Simulation summary

diamond (C), carbon interstitial (Cᵢ), total magnetic moment 1 μB for q = -1 and 0 μB for q = -2, metastable configuration at q = -2 | HSE (remark: one charge would lose its carrier to a band) | mass-weighted displacement ΔQ between the charge states (-1/-2) 0.44 amu^½ Å | largest displacement of an atom between the charge states (-1/-2) 0.04 Å
zincblende SiGe, oxygen-hydrogen pair (Oᵢ–Hᵢ), ordered alloy, total magnetic moment 0 μB for q = +1 and 1 μB for q = 0, metastable configuration for q = +1 | r²SCAN (remark: one charge is never the lowest (negative U)) | mass-weighted displacement ΔQ between the charge states (+1/0) 7.32 amu^½ Å | largest displacement of an atom between the charge states (+1/0) 1.05 Å
sapphire (Al₂O₃), carbon substituting for aluminum (C(Al)), total magnetic moment 0 μB for q = +1 and 1 μB for q = 0 | HISS | mass-weighted displacement ΔQ between the charge states (+1/0) 1.51 amu^½ Å | largest displacement of an atom between the charge states (+1/0) 0.19 Å
O replacing As near the interface of Al₂O₃ on As-terminated In₀.₅Ga₀.₅As(001), IF 1, upper As-terminated (001) In₀.₅Ga₀.₅As face against Al₂O₃, depth 4.4 Å in In₀.₅Ga₀.₅As, NN: 2 Ga, 2 In | HSE (remark: one site in one model; a metastable level; includes a wider rearrangement of the stack; this method missed its lab check; includes rebonding) | mass-weighted displacement ΔQ between the charge states (0/-1) 16.1 amu^½ Å